DFT results

| crystal | system | theory | remark | shortest bond length Al-Ni [Å] | longest bond length Al-Ni [Å] | shortest bond length Al-Al [Å] | longest bond length Al-Al [Å] | bond length Al-O (to the adsorbate) [Å] |
|---|---|---|---|---|---|---|---|---|
| bare NiAl(110) | surface Al atom (bonded to 6 Ni and 3 Al, and to O of the adsorbate; 0.1 Å above the adsorbate-free surface's top heavy atom; one of 3 alike) beside reacted O3 (split into 3 × O (on Al and Ni)), coverage 1.08 per nm² | r2SCAN+rVV10 | other products may be lower | 2.43 | 2.63 | 2.89 | 2.94 | 1.79 |